Formula  Space group  Case  Functional  Remark  Highest Γ-point phonon frequency [cm^-1]  observed
zinc-blende SnC  F-43m  -  PET-MAD-S 1.6 (machine-learned potential)  without LO-TO splitting  545  -
LiMgPtSn  F-43m, no. 216  -  MACE-MPA-0 (machine-learned potential)  without LO-TO splitting  323  -
LaAg  Pm-3m, no. 221  -  DFT-r2SCAN  without LO-TO splitting  96  -
hexagonal close-packed titanium  -  +1% (0001) biaxial strain  GFN1-xTB (tight binding)  without LO-TO splitting  302  -
yttrium niobate (YNbO4)  Cmmm, no. 65  -  DFT-PBEsol  without LO-TO splitting  785  YNbO4 (M fergusonite (monoclinic), C2/c): highest zone-centre phonon = 815 cm⁻¹ (powder, Raman-active modes only, Raman spectroscopy)
NiVSbO6  Cc, no. 9  -  SevenNet-l3i5 (machine-learned potential)  not the ground state; without LO-TO splitting  882  -
TiTaCo6  P4/mmm, no. 123  -  EAM (force field)  without LO-TO splitting  325  -
NbRuCoAl  P4mm, no. 99  -2.4% (001) biaxial strain  DFT-PBE  without LO-TO splitting  356  -
ZnAl2Se4  -  sheet  DFT-PBE  without LO-TO splitting  457  -
Sb2GaP3  Imm2, no. 44  -  DFT-PBEsol  without LO-TO splitting  310  -
Ge3Si  C2/m, no. 12  -  DFT-PBEsol  without LO-TO splitting  451  -
Lu3Sc5S  P-62m, no. 189  -  PET-OMat-S (machine-learned potential)  without LO-TO splitting  231  -
RuNbN2  R-3m  -  MACE-MPA-0 (machine-learned potential)  without LO-TO splitting  371  -
Pb4S3Se  R-3m, no. 166  uniaxially strained by -1.6% along [0001]  DFT-PBE  without LO-TO splitting  222  -
OsSb2  Pnnm  +1% uniaxial strain along [100]  DFT-r2SCAN  without LO-TO splitting  232  -
Y2GeSiO7  Cm, no. 8  -  MACE-MPA-0 (machine-learned potential)  without LO-TO splitting  957  -